Computed values

[MACE-MPA-0 (machine-learned potential)] Co5Al4Ge (P4/mmm), +1% uniaxial strain along [001], other dimensions held: strain energy per atom = 1.031 meV/atom, uniaxial tensile stress (negative in compression) = 2.781 GPa
[N12] In₃Ga₂P₄Sb (#160), +1.6% biaxial strain in the (0001) plane, other dimensions held: strain energy per atom = 5.641 meV/atom, avg. in-plane stress (+ = tension) = 2.326 GPa